DFT results

RPBE//rev-vdW-DF2 run on IrSi (111) (space group #62), outer planes as cut: Ir/Ir/Si/Ir at depths of 0.0/0.2/1.1/1.3 Å, axes: 5.6 × 3.3 × 6.3 Å (remark: not checked against measurements) finished: surface energy per unit area (at mid-range chemical potentials) = 1.91 J/m^2
RPBE//rev-vdW-DF2 run on MoSi2 (101) (space group #139), outer planes as cut: Mo/Si/Si/Mo at depths of 0.0/1.0/2.0/3.0 Å, axes: 3.2 × 3.2 × 7.9 Å (remark: not checked against measurements) finished: surface energy per unit area (at mid-range chemical potentials) = 3.38 J/m^2
one-shot HSE06 on r²SCAN+rVV10 orbitals and geometries run on a free-standing (111) film of 5 cation layers cut from monoclinic (P21/c) Hf0.5Zr0.5O2, Hf and Zr in alternate planes, with 5 H2O taken up on each face per 49 Å² cell (remark: the same calculation in r2SCAN+rVV10 missed its lab check) finished: surface energy per unit area (mean of both faces, relative to the crystal and free H2O at 0 K) = -0.29 J/m^2, [E(slab + n H2O) − E(bare slab) − n E(H2O)]/n = -0.966 eV
r²SCAN+rVV10 run on isolated AlN(11-20) slab of 7 cation planes built from the P6_3mc wurtzite phase, pristine surface (remark: not checked against measurements) finished: surface energy per unit area (mean of both faces) = 2.74 J/m^2, total energy minus that of bulk wurtzite (B4, P63mc) = 652.7 meV per cation, absolute vacuum-level difference between the two surfaces = 0.00 eV
r²SCAN+rVV10//rev-vdW-DF2 run on Rh2Si (101) (space group #62), outer planes as cut: Rh/Rh/Si/Rh at depths of 0.0/0.2/0.5/0.8 Å, axes: 5.5 × 3.9 × 7.4 Å (remark: not checked against measurements) finished: surface energy per unit area (at mid-range chemical potentials) = 3.01 J/m^2
r²SCAN on r²SCAN+rVV10 geometries run on free-standing rock-salt (Fm-3m) MgO(110) slab with 3 cation layers, pristine surface (remark: not checked against measurements) finished: surface energy per unit area (mean of both faces) = 2.65 J/m^2, energy relative to the bulk rock salt (Fm-3m) phase = 1364.8 meV per cation, absolute vacuum-level difference between the two surfaces = 0.00 eV
r²SCAN on r²SCAN+rVV10 geometries run on unsupported 6-cation-layer HfO2 (010) slab cleaved from the monoclinic P21/c phase, -1.5% equibiaxial strain, adsorbate-free (remark: not checked against measurements) finished: surface energy per unit area (mean of both faces, relative to the equally strained crystal) = 1.54 J/m^2, E_rel (ref. bulk m-phase, P21/c, at zero strain) = 431.0 meV per cation, bulk energy difference ΔE (equally strained parent crystal minus unstrained monoclinic P21/c) = 20.9 meV per cation, absolute vacuum-level difference between the two surfaces = 0.00 eV
optB88-vdW//rev-vdW-DF2 run on CuAl2 (112) (space group #140), outer planes as cut: Al2Cu2/Al/Al/Al2Cu2 at depths of 0.0/0.7/1.4/2.1 Å, axes: 6.0 × 6.0 × 4.9 Å (remark: not checked against measurements) finished: surface energy per unit area (at mid-range chemical potentials) = 1.44 J/m^2
optB88-vdW//rev-vdW-DF2 run on Ni2Si (111) (space group #62), outer planes as cut: Ni/Ni/Ni/Ni at depths of 0.0/0.1/0.3/0.4 Å, axes: 5.0 × 3.7 × 7.0 Å (remark: not checked against measurements) finished: surface energy per unit area (at mid-range chemical potentials) = 2.23 J/m^2
DFT (PBEsol) run on RuAl (110) (space group #221), assuming the surface does not reconstruct (remark: not checked against measurements) finished: surface energy per unit area = 2.53 J/m^2
LDA on r²SCAN+rVV10 geometries run on a free-standing (100) film of 6 cation layers cut from rutile (P42/mnm) SnO2, at +2% biaxial strain, bare (remark: not checked against measurements) finished: surface energy per unit area (mean of both faces, relative to the equally strained crystal) = 1.54 J/m^2, energy relative to the bulk rutile (P42/mnm) phase without strain = 540.4 meV per cation, energy of the equally strained crystal that it was cut from relative to the bulk rutile (P42/mnm) phase without strain = 32.2 meV per cation, absolute vacuum-level difference between the two surfaces = 0.00 eV
optB88-vdW//rev-vdW-DF2 run on CoSi (space group P213), (201) surface, outer planes as cut: Co/Co/Co/Co at depths of 0.0/0.2/0.6/0.7 Å (remark: not checked against measurements) finished: surface energy per unit area (at mid-range chemical potentials) = 3.01 J/m^2
r²SCAN+rVV10 on rescaled PBEsol geometries run on TiN (153) (space group #225), unreconstructed, vicinal to N-ended (111), lowest-energy edge termination in PBEsol at midway chemical potentials, whose least coordinated atom is N with 3 neighbours, with 1 fewer N atom per period than the crystal and its terraces would have (remark: not checked against measurements) finished: surface energy per unit area (chemical potentials midway between the pure elements' limits) = 2.81 J/m^2
RPBE on rescaled PBEsol geometries run on NiAl (space group #221), (3 3 -1) surface, unreconstructed vicinal with (110) terraces, minimum-energy edge termination in PBEsol with chemical potentials halfway between their limits, least coordinated site 7-coordinate Al, 0.5 extra Al per repeat compared with bulk and terraces (remark: not checked against measurements) finished: surface energy per unit area (chemical potentials midway between the pure elements' limits) = 1.61 J/m^2
PBEsol on r²SCAN+rVV10 geometries run on a free-standing (101) film of 4 cation layers cut from rutile (P42/mnm) TiO2, bare (remark: not checked against measurements) finished: surface energy per unit area (mean of both faces) = 1.10 J/m^2, absolute vacuum-level difference between the two surfaces = 0.00 eV
one-shot HSE06 on r²SCAN+rVV10 orbitals and geometries run on isolated ZnO(11-20) slab of 10 cation planes built from the P6_3mc wurtzite phase, lattice relaxed parallel to the surface, original as-cut areas, both faces bare (remark: not checked against measurements) finished: surface energy per unit area (mean of both faces) = 1.03 J/m^2, total energy minus that of bulk wurtzite (B4, P63mc) = 187.1 meV per cation
optB88-vdW//rev-vdW-DF2 run on TiSi (111) (space group #62), outer planes as cut: Ti/Si/Ti/Ti at depths of 0.0/0.1/0.4/0.7 Å, axes: 6.5 × 3.6 × 5.0 Å (remark: not checked against measurements) finished: surface energy per unit area (at mid-range chemical potentials) = 2.37 J/m^2
PBEsol on r²SCAN+rVV10 geometries run on unsupported 6-cation-layer ZrO2 (100) slab cleaved from the antipolar Pbca phase, Miller indices referred to a 10.1 × 5.3 × 5.1 Å cell, 2 NH3 adsorbed per 27 Å² surface cell on each side (remark: not checked against measurements) finished: surface energy per unit area (mean of both faces, relative to the crystal and free NH3 at 0 K) = 0.33 J/m^2, energy with respect to the bulk monoclinic (P21/c) phase and isolated NH3 at 0 K = 132.2 meV per cation, ΔE_bulk of the parent phase relative to the m-phase (P21/c) = 41.0 meV per cation, [E(slab + n NH3) − E(bare slab) − n E(NH3)]/n = -1.168 eV
DFT (PBEsol) run on W (310) (space group #229), unreconstructed (110) vicinal (remark: not checked against measurements) finished: surface energy per unit area = 4.11 J/m^2; vs expt.: W (Im-3m): mean surface energy 2.9 J/m² (crystal-vapor)
PBEsol on r²SCAN+rVV10 geometries run on a free-standing (0001) film of 12 cation layers cut from α (corundum, R-3c) Al2O3, indexed on a 4.8 × 4.8 × 13.0 Å cell, bare (remark: not checked against measurements) finished: surface energy per unit area (mean of both faces) = 1.85 J/m^2, energy relative to the bulk α (corundum, R-3c) phase = 188.0 meV per cation, absolute vacuum-level difference between the two surfaces = 0.00 eV
r²SCAN+rVV10 run on free-standing (110) film of 10 cation layers cut from zinc blende (F-43m) GaN, hkl relative to a 4.5 Å × 4.5 Å × 4.5 Å cell, unpassivated (remark: not checked against measurements) finished: surface energy per unit area (mean of both faces) = 2.26 J/m^2, total energy minus that of bulk wurtzite (B4, P63mc) = 417.4 meV per cation, energy of the crystal that it was cut from relative to the bulk wurtzite (P63mc) phase = 13.6 meV per cation, absolute vacuum-level difference between the two surfaces = 0.00 eV
RPBE//rev-vdW-DF2 run on ZrSi2 (021) (space group #63), outer planes as cut: Si/Zr/Zr/Si at depths of 0.0/0.7/0.9/1.6 Å, axes: 3.7 × 14.8 × 3.7 Å (remark: not checked against measurements) finished: surface energy per unit area (at mid-range chemical potentials) = 1.65 J/m^2
DFT (PBEsol) run on Co (space group P63/mmc), (11-28) surface, unreconstructed, vicinal to (0001) (remark: not checked against measurements) finished: surface energy per unit area = 2.99 J/m^2; vs expt.: Co (phase not stated): mean surface energy 1.95 J/m² (at melting point)
RPBE//rev-vdW-DF2 run on NbSi2 (10-12) (space group #181), outer planes as cut: Nb/Nb/Si/Si at depths of 0.0/0.4/0.5/0.8 Å (remark: not checked against measurements) finished: surface energy per unit area (at mid-range chemical potentials) = 2.50 J/m^2
LDA on rescaled PBEsol geometries run on Al3Sc (132), L12 structure, unreconstructed, vicinal to (111), lowest-energy edge termination in PBEsol at midway chemical potentials, whose least coordinated atom is Sc with 6 neighbours, with 0.33 more Sc atoms per period than the crystal and its terraces would have (remark: not checked against measurements) finished: surface energy per unit area (chemical potentials midway between the pure elements' limits) = 1.74 J/m^2
r²SCAN+rVV10//rev-vdW-DF2 run on PtSi (110) (space group #62), outer planes as cut: Si/Pt/Pt/Si at depths of 0.0/0.5/0.6/1.1 Å, axes: 5.7 × 3.6 × 6.0 Å (remark: not checked against measurements) finished: surface energy per unit area = 1.77 J/m^2
RPBE//rev-vdW-DF2 run on Al3Ta (102) (space group #139), axes: 3.8 × 3.8 × 8.6 Å (remark: not checked against measurements) finished: surface energy per unit area = 2.05 J/m^2